Calculated properties

- Cu2LaMg (P6_3/mmc), (10-10) slab, 4.0 Å slab: r2SCAN+SOC work function 2.86 eV
- Sc2Ir3RuAs4 (C222): PBEsol formation energy per atom -0.44 eV per atom
- Tl3Rb3Cl2Br4 (Cm): r2SCAN ΔH_mix relative to Tl3ClBr2 (P-3m1) and Rb3ClBr2 (P-3m1) -1.192 meV atom⁻¹
- ZrLiSe2, (11-20) film, ~11 Å thick, outermost Se replaced by Te: PBEsol theoretical electronic band gap 0.00 eV